Computed values

* S_i within the layer of freestanding monolayer WS2 (2H phase) under a biaxial tensile strain of 2%: r²SCAN+rVV10 (remark: the same atoms are lower as another defect; not checked against measurements) binding energy of the free neutral atom to the sheet (positive if bound) -2.66 eV